{"compound": "InGaB3P5", "space_group": "Cm", "system": "fixed InGaB3As5 cell", "method": "r2SCAN", "remark": "doubtful: the result may have an error that comes from the set-up or the analysis", "P-site bond distance averaged over the first neighbor shell [Å]": 2.207}
{"compound": "Sr2P2O2S3", "space_group": "C2/m", "method": "HSE06", "P-site bond distance averaged over the first neighbor shell [Å]": 1.563}